First-principles data

formula	space group	theory	result
TiMnS8	P422	DFT (LDA)	single-crystal elastic constant C33 187.3 GPa; single-crystal elastic constant C44 30.00 GPa; Poisson's ratio (Voigt–Reuss–Hill average) 0.246; isotropic aggregate V_P 6.452 km s⁻¹; shear sound speed (polycrystalline) 3.744 km s⁻¹; Debye temperature from elastic wave velocities 488.9 K
Re5Ga	Cmmm, orthorhombic	TM	near-Fermi-level density of states (DOS, window half-width ≈ 0.2 eV) 0.944 states/eV per atom